{"compound": "wurtzite AlN with Fe on 8.33% of the cation sites", "system": "stress-free, one quasi-random Al44Fe4N48 cell, uniform polarization reversal through the layered hexagonal structure", "method": "HSE06 on r²SCAN+rVV10 geometries", "remark": "an electronic state is unsure", "theoretical VBM–CBM gap (at the transition state) [eV]": 2.12}
{"compound": "the aqueous oxidation of the Si-C bond of Si(OH)2F-CH3 (a cluster model of a low-k organosilicate) by H2SO5", "system": "3 further explicit waters, etchant at 1 mol/L, its parts already together, multistep oxidation", "method": "ωB97M-V/SMD//B3LYP-D4", "remark": "this method missed its lab check; probably too high, as this functional overestimates saddles with a long O-O bond", "largest free energy barrier at 25 °C measured from the reactants or any preceding minimum [kJ mol⁻¹]": 147.0, "log10 of the pseudo-first-order Eyring rate constant per bond in s⁻¹ at 25 °C and 1 mol/L preassociated etchant": -13.0}
{"compound": "7.0 S-for-O substitutions per nm² on initially bare anatase TiO2(001)", "system": "1.28 nm² cell", "method": "r²SCAN+rVV10", "remark": "the starting surface has a lower form", "vacuum potential energy step change from the unmodified surface, relative to the deep-slab potential [eV]": 1.40}
{"compound": "monoclinic HfO2", "system": "niobium–scandium complex (Nb_Hf–Sc_Hf), in its lowest form at each charge", "method": "DFT-HSE06", "remark": "the supercell may bias an open shell's anisotropy; not checked against measurements", "formation energy relative to the unstrained crystal at -1.5% hydrostatic volume strain, charge +1, Fermi energy at the valence band edge [meV]": -59, "formation energy relative to the unstrained crystal at +1.5% hydrostatic volume strain, charge +1, Fermi energy at the valence band edge [meV]": 48, "change in defect formation energy at -2% biaxial strain in the (001) plane for charge state +1, with the Fermi level at the VBM [meV]": -213, "change in defect formation energy at +2% biaxial strain in the (001) plane for charge state +1, with the Fermi level at the VBM [meV]": 100, "ΔE^f (q = +1, EF = Ev, σ ∥ [100], ε = -1%) [meV]": -26, "ΔE^f (q = +1, EF = Ev, σ ∥ [100], ε = +1%) [meV]": 22}
{"compound": "amorphous InGaO_x (In/Ga = 1/1)", "system": "O atom (neighbours Ga at 1.88 Å (which has 4 O), In at 2.08 Å (5 O), In at 2.18 Å (5 O)), defect-free, quenched sample 6, 1 eV broadening, energy scale calibrated to ZnO's measured peak", "method": "LAK with a full core hole on r²SCAN geometries", "remark": "such values missed their lab check; a learned potential made the glass", "oxygen K-edge XAS onset (0.25 Mb cross-section threshold) [eV]": 532.13, "E_centroid (O K-edge XAS, 528–548 eV) [eV]": 538.37, "1st peak energy in O K-XANES (of 2 peaks) [eV]": 533.6, "O K-edge absorption peak energy (2nd of 2 peaks) [eV]": 538.7}
{"compound": "(101)-oriented α-cristobalite SiO2 with a single-silanol surface concentration of 4.9 × 10¹⁴ cm⁻²", "system": "Ga atom (bonded to 3 C, and to O of the surface) of intact adsorbed Ga(tBu)3, coverage 0.61 per nm²", "method": "r²SCAN ΔSCF on r²SCAN+rVV10 geometries", "remark": "its lab check passed, but had no case like this; its calibration, in a metal, may not carry over", "Ga 2p3/2 core-level binding energy (CLBE, from the surface's pre-adsorption vacuum level, aligned to one measured peak) [eV]": 1121.43}
{"compound": "(100)-oriented Si slab with a 2×1 reconstruction and every dimer atom singly terminated by H", "system": "one impact of a neutral 5 eV H atom, incident along the normal, aimed at a point 0.1 Å from the highest Si atom, on a line that passes 0.58 Å from H 1.4 Å above the top and 0.10 Å from Si at the top, slab at 0 K, depths below the host's highest atom, negative above it", "method": "r²SCAN molecular dynamics", "remark": "the total energy wasn't well conserved; one trajectory, not a mean", "lattice kinetic energy of the slab at time 11.9 fs [eV]": 1.24, "lattice kinetic energy of the slab at time 14.9 fs [eV]": 1.27, "lattice kinetic energy of the slab at time 22 fs [eV]": 0.59, "lattice kinetic energy of the slab at time 29.4 fs [eV]": 0.94, "lattice kinetic energy of the slab at time 36.9 fs [eV]": 0.25, "lattice kinetic energy of the slab at time 44.8 fs [eV]": 1.02}
{"compound": "AlF2I* → AlFI* + F* on the Al-terminated NiAl(100) surface", "method": "r²SCAN+rVV10//rev-vdW-DF2", "remark": "this method puts whole depositions too far uphill", "surface reaction energy ΔE, each adsorbate in its own cell [eV]": 0.26}
{"compound": "monoclinic ZrO2", "space_group": "P2_1/c", "system": "carbon–strontium complex (C_O–Sr_Zr), charge +2, on the O site with 3 Zr at 2.05 to 2.16 Å, atom: O with 1 C at 1.31 Å, 2 Zr at 2.16 to 2.35 Å and 1 Sr at 2.40 Å, 1.3 Å from the defect", "method": "DFT-r2SCAN", "ground-state partial charge on oxygen from Bader analysis [e]": -1.32, "Δq_Bader(O) relative to the pristine bulk [e]": -0.02}
{"compound": "amorphous 3:2:1 indium-gallium-zinc oxide", "system": "O atom (bonded to 3 In and 1 Zn; to 3 In without the defect; 3.82 Å from the defect) at interstitial H (charge +1; as a hydroxyl; nearest metals Zn at 2.4 Å, In at 2.6 Å, Zn at 2.8 Å, Ga at 3.2 Å and Ga at 3.4 Å)", "method": "DFT-r2SCAN", "remark": "not checked against measurements; a learned potential made the glass; without the cell's charged background, about 0.2 eV higher per unit of positive charge; with the core hole its sign may differ", "O 1s BE shift (initial state only) vs. mean O BE of the defect-free film [eV]": 0.22, "O 1s binding energy shift without final-state effects, relative to the same atom in the absence of the defect [eV]": 0.94}
{"compound": "reaction Mo(CH2CHCH2)Cp(CO)2* → Mo(CH2CHCH2)(CO)2* + (Cp)* on Mo(321) precovered with 10.8 O per nm²", "system": "1.67 nm² cell", "method": "harmonic transition-state theory on optB88-vdW//rev-vdW-DF2", "remark": "the same calculation in rev-vdW-DF2 missed its lab check on clean surfaces' barriers; an adsorbed state may be short-lived; it may split as it lands; the barrier may be far too high, as the path may not begin at the reactant's lowest pose; the layer rearranges into a higher form than its reference, and a lower one may exist; the path may rise further; only an estimate, as no saddle converged; may be too fast, as any rise to the separated fragments isn't counted", "log10(kf/s⁻¹) at 200 °C": -4.9, "log10(kf/s⁻¹) at 300 °C": -2.5, "log10(kf/s⁻¹) at 400 °C": -0.8}
{"compound": "GaN", "system": "tin–vacancy complex (Sn_Ga–Va_N), charge +1, spin 1/2, about C1 symmetry, nucleus: Ga with 3 N at 1.92 to 1.96 Å, with the most spin", "method": "DD-PBE0 on HSE06 geometries", "nuclear quadrupole coupling constant (NQCC) of gallium-69 [MHz]": 43.4, "Voronoi spin population of the atom [electrons]": 0.174}